At the r²SCAN level, Nb4GaGe (space group P4/mcc) shows an absorption of a small sphere in water (400 to 700 nm) of 12 μm²/μm³ and an absorption of a small sphere in water (700 to 1350 nm) of 4.4 μm²/μm³. At the r²SCAN level, hexagonal ErCuSi (space group P6_3/mmc) shows an absorption of a small sphere in water (400 to 700 nm) of 23 μm²/μm³ and an absorption of a small sphere in water (700 to 1350 nm) of 4.2 μm²/μm³. According to r²SCAN, tetragonal Y5SiSe4 (space group I4/m) has an absorption of a small sphere in water (400 to 700 nm) of 17 μm²/μm³ and an absorption of a small sphere in water (700 to 1350 nm) of 24 μm²/μm³. At the r²SCAN level, tetragonal Ca2PtIn8 (space group P4/mmm) shows an absorption of a small sphere in water (400 to 700 nm) of 13 μm²/μm³ and an absorption of a small sphere in water (700 to 1350 nm) of 2.8 μm²/μm³. According to r²SCAN, tetragonal VNi4Zn3 (space group P4/mmm) has an absorption of a small sphere in water (400 to 700 nm) of 18 μm²/μm³ and an absorption of a small sphere in water (700 to 1350 nm) of 4.2 μm²/μm³. At the r²SCAN level, trigonal NiRh2Pd2 (space group P-3m1) shows an absorption of a small sphere in water (400 to 700 nm) of 10 μm²/μm³ and an absorption of a small sphere in water (700 to 1350 nm) of 2.8 μm²/μm³. At the r²SCAN level, MgPt2Si (space group Cmcm) shows an absorption of a small sphere in water (400 to 700 nm) of 18 μm²/μm³ and an absorption of a small sphere in water (700 to 1350 nm) of 5.9 μm²/μm³. At the r²SCAN level, tetragonal HfZr2Sn (space group P4/mmm) shows an absorption of a small sphere in water (400 to 700 nm) of 16 μm²/μm³ and an absorption of a small sphere in water (700 to 1350 nm) of 4.5 μm²/μm³. At the r²SCAN level, tetragonal Y2Pt4Ga3Sn (space group P-4m2) shows an absorption of a small sphere in water (400 to 700 nm) of 21 μm²/μm³ and an absorption of a small sphere in water (700 to 1350 nm) of 5.4 μm²/μm³. At the r²SCAN level, monoclinic Ta2Ru3Pt2 (space group C2/m) shows an absorption of a small sphere in water (400 to 700 nm) of 9.2 μm²/μm³ and an absorption of a small sphere in water (700 to 1350 nm) of 3.4 μm²/μm³. At the r²SCAN level, PrZn11 (space group I41/amd) shows an absorption of a small sphere in water (400 to 700 nm) of 7.6 μm²/μm³ and an absorption of a small sphere in water (700 to 1350 nm) of 3.2 μm²/μm³. According to r²SCAN, orthorhombic Ca3Rh3Zn (space group Cmcm) has an absorption of a small sphere in water (400 to 700 nm) of 18 μm²/μm³ and an absorption of a small sphere in water (700 to 1350 nm) of 5.0 μm²/μm³.